First-principles data

| formula | space group | system | functional | remark | result | experimental value |
|---|---|---|---|---|---|---|
| AuAgF6 | R-3 | - | GGA-PBEsol | - | computed lowest direct bandgap 0.878 eV | - |
| Cd4Be2STe5 | P3m1 | - | HSE | - | computed lowest direct bandgap 1.399 eV; harmonic average of the effective mass of holes over crystal directions 0.307 m0 | - |
| GaIrTiMg | F-43m | ε_[111] = -1%, uniaxial | mTASK | - | computed lowest direct bandgap 1.675 eV | - |
| CaB2HfO6 | R-3c | under biaxial strain of -2.4% in the (0001) plane | HSE | - | computed lowest direct bandgap 6.942 eV | - |
| Al3InN4 | Pm | under biaxial strain of -1% in the (010) plane | HSE | - | computed lowest direct bandgap 3.531 eV | - |
| Ga2Se2Te | I4_1md | ε_[001] = +1%, uniaxial | r²SCAN | - | computed lowest direct bandgap 2.165 eV | - |
| IrScMgGe | F-43m | - | SCAN | - | computed lowest direct bandgap 0.531 eV | - |
| AlScN2 | P3m1 | - | r²SCAN0 | - | computed lowest direct bandgap 5.652 eV | - |
| GeSe2 | P6_3mc | under biaxial strain of -3% in the (0001) plane | HISS | doubtful | computed lowest direct bandgap 0.878 eV | unstrained GeSe2 (P21/c): band gap 2.5 eV (crystalline) |
| Pt3Ti2ZrSi3 | P3m1 | - | PBEsol0 | - | computed lowest direct bandgap 2.888 eV | - |
| Sr4CaS5 | I4/mmm | - | GW (G0W0@PBEsol) | - | computed lowest direct bandgap 3.987 eV | - |
| InPS3Se | P1 | ε_[001] = +3%, uniaxial | GW (G0W0@HSE06) | - | computed lowest direct bandgap 3.957 eV | - |